Calculated properties

formula & symmetry & case & functional & mean H–Sc distance over 3 neighbors of the defect H atom in a 80-site cell with one k-point [Å] \\
\hline
cubic Sc2O3 & Ia-3 & interstitial H, charge -1, C3 symmetry & PBEsol at r²SCAN's lattice & 2.099 \\